Computed values

compound & case & method & remark & Δ$_{r}$E for separately adsorbed species [eV] \\
\hline
the reaction H2O2* → OOH* + H* on Ir(111) precovered with 1.9 (Cp) per nm² & 1.61 nm² cell & rev-vdW-DF2 & not checked against measurements; an adsorbed state may be short-lived; the layer has a lower arrangement that the search missed & -0.33 \\
CH$_{3}$OH(ads) → CH$_{3}$O(ads) + H(ads) on Me-amd-precovered (2.5 nm⁻²) Rh(111) & 1.57 nm² cell, Me-amd: N,N'-dimethylacetamidinate & rev-vdW-DF2 & not checked against measurements & -0.01 \\